DFT results

Q: What does DFT-r2SCAN give for an O vacancy near the interface of amorphous Al2O3 on amorphous SiO2 (1.7 Å into the amorphous SiO2 from interface 1) (remark: one site in one model; a metastable level in HSE06; the same calculation in HSE06 missed its lab check)?
A: The thermodynamic transition level ε(+2/+1) relative to the valence band maximum of amorphous Al2O3 is 2.09 eV and the thermodynamic transition level ε(+1/0) relative to the valence band maximum of amorphous Al2O3 is 1.50 eV.